Q: What does r2SCAN give for monoclinic Mg3Pt4Al7 [C2/m]?
A: The electrons per atom (filled shells, Pt 5d) is 9.2, the band centre from the Fermi level (filled shells, Pt 5d) is -4.33 eV, the electrons per atom (filled shells, Al 3p) is 2.4 and the band centre from the Fermi level (filled shells, Al 3p) is -4.03 eV.